CHf2N3Ti2 (R-3m), at the lattice parameters of Hf2Zr2CN3 by r2SCAN meta-GGA → ⟨d_NN⟩ 2.279 Å, ⟨d_NN⟩ (Ti site, 6-fold coordination) 2.264 Å
cubic BaTiO3 (Pm-3m), +1% uniaxial strain along [110], other dimensions held by r2SCAN meta-GGA → ⟨d_NN⟩ 2.167 Å, min. Ti–1NN distance 1.997 Å, maximum first-shell Ti–neighbour separation r_max 2.007 Å